Simulation summary

Pb2SnS2Se [P3m1] was studied in PET-OMat-S (machine-learned potential), where its E_f equals -0.5 eV atom⁻¹. selenium oxydifluoride [Pca2_1] (under 2 GPa pressure) was studied in evGW@r²SCAN, where its calculated band gap equals 7.3 eV. ordered Hg0.25Zn0.75O [P-4m2] was studied in r²SCAN0, where its calculated lowest direct band-gap energy E_dir equals 1.929 eV. KAuSi2 [P4/mmm] was studied in evGW@r²SCAN, where its calculated lowest direct band-gap energy E_dir equals 1.778 eV. Within vdW-DF3-opt2, CsAuHgTe2 [Cmme] is found to have an atomic volume of 37 A^3/atom. Within DFT (PBEsol), Sr2AuAs [R3m] (remark: without LO-TO splitting) is found to have an ω_max(Γ) of 155 cm-1. Within PET-OMAD-S+D3(BJ) (machine-learned potential), CuAlI4 [I-4] is found to have an E_f of -0.8 eV atom⁻¹. Within PET-OMat-S (machine-learned potential), GaAl2PAs2 [I-4m2] (under biaxial strain of +3.6% in the (001) plane, other dimensions fixed) is found to have a strain energy per atom of 26.88 meV/atom and an average in-plane stress (tensile positive) of 4.879 GPa. Within DFT (PBEsol), MgCd5Te6 [R3] is found to have an E_f of -0.5 eV atom⁻¹. Within LAK, Al3NPAs [Imm2] (ε_[010] = -1%, uniaxial) is found to have an atomic volume of 17 A^3/atom. Within rVV10, PdNO2Cl6 [Cmmm] (at 1.5 GPa) is found to have a magnetic moment of 0.1 μ_B/atom. Within vdW-DF2, YCuAg [C2/m] is found to have a density of states within about 0.2 eV of the Fermi energy of 0.521 states/eV per atom.